With r²SCAN + SOC, we obtain for β-silver aluminate (remark: The undoped crystal's own electrons and holes change the coefficient by 10 μV/K or more up to 10¹⁸ per cm³ at 900 K, and the second set's often at heavier doping and lower temperature too. Those values hang on the gap, and on giving electrons and holes the same relaxation time. r2SCAN usually makes a gap too narrow. HSE06 gives these bands a gap of 2.35 eV) an intrinsic Seebeck coefficient at 900 K with DOS scattering of -653 uV/K.